Formula	Space group	Case	Functional	Remark	Result	observed
hexagonal Mg3PtGa3Ge2	P-62m, #189	-	HISS	-	calculated band gap 0.00 eV	-
CsNaMg2As2	P4mm	-	GGA-PBEsol	-	hole effective mass (harmonic mean over directions) 0.561 m_0; G_Hill 11.83 GPa; isotropic Young's modulus in the Voigt–Reuss–Hill (VRH) scheme 30.04 GPa; elastic constant C11 63.61 GPa; elastic constant C12 4.24 GPa	-
WPdNi2	I-4m2	-	r²SCAN	without LO-TO splitting	highest-frequency Γ mode without LO–TO splitting 270 1/cm	-
rhombohedral Ga4Al3PAs6	R3m, #160	-	GW (G₀W₀@r²SCAN)	-	calculated band gap 2.05 eV	-
NiRe2O8	P-3m1	+3% biaxial strain in the (0001) plane, other dimensions held	r²SCAN+rVV10	without LO-TO splitting	highest-frequency Γ mode without LO–TO splitting 1022 1/cm	-
orthorhombic In6NPSb4	Pmm2, #25	-	r²SCAN	-	calculated band gap 0.00 eV	-
monoclinic Ga2O3	-	under biaxial strain of -2.4% in the (100) plane	r²SCAN	-	a 12.56 Å; lattice parameter b 2.966 Å; c 5.669 Å; ρ_calc 6.045 g/cm^3; average distance from each atom to its closest neighbor 1.849 Å; shortest O–X distance (X in the first shell) 1.822 Å	Ga2O3 (C2/m): a = 4.982, c = 13.433 Å (298 K, on the paper's own axes); unstrained Ga2O3 (β, C2/m): density 5.9 g/cm³
trigonal Ag2LiRhH6	P-3m1, #164	-	GGA-PBEsol	-	⟨ε∞⟩ 5.200; static refractive index n(0) averaged over directions 2.280	-
CoBiSe	Pmn21	on the lattice of CoBiTe	r²SCAN	-	DOS within ~0.2 eV of EF 0.348 states/eV per atom	-
cubic Y4O	Pm-3m, #221	-	GGA-PBEsol	-	ΔHf -1.16 eV per atom	-
BaSrAsI	R3m	-	optB88-vdW	-	G_Hill 17.02 GPa; isotropic Young's modulus in the Voigt–Reuss–Hill (VRH) scheme 42.55 GPa; elastic constant C11 54.20 GPa; elastic constant C12 15.81 GPa; elastic constant C13 18.30 GPa	-
rhombohedral HgPAs	R3m, #160	-	PBEsol+D3	doubtful: it includes the strain energy of another functional's geometry	ΔHf 0.09 eV per atom	-
cubic Na2CaZnF6	Fm-3m, #225	-	GGA-PBEsol	-	volume per atom 14.6 Å^3/atom	-
Y3Ru2Ni	P4/mmm	+1% biaxial strain in the (110) plane	HSE	-	lowest zone-center optical phonon frequency (negative if imaginary) 61.91 1/cm	-
trigonal Mg6Te5S	P31m, #157	-	GGA-PBEsol	-	⟨ε∞⟩ 5.449; directionally averaged lattice thermal conductivity κL at 300 K 4.852 W m⁻¹ K⁻¹; κ_lat ⊥ c at 300 K 4.724 W m⁻¹ K⁻¹; c-axis lattice thermal conductivity at 300 K 5.108 W m⁻¹ K⁻¹; isotropic average of the lattice thermal conductivity tensor at 300 K in the absence of isotopic disorder 4.985 W m⁻¹ K⁻¹; static refractive index n(0) averaged over directions 2.334	-
Be2SSe	I-42d	-	HSE	-	calculated band gap 3.71 eV	-